| Compound | Method | Remark | Result |
|---|---|---|---|
| ZrSSe on WSSe | r2SCAN+rVV10 with HSE06 band edges | this method failed a lab check: barrier for holes | valence band discontinuity ΔEv (positive if higher in WSSe) 1.05 eV |
| monolayer MoSSe (S side down) on Mg(0001) | r2SCAN+rVV10 with HSE06 band edges | this method failed a lab check: a barrier's change between two contacts, against spectra | φBn 0.275 eV; φBp 1.67 eV |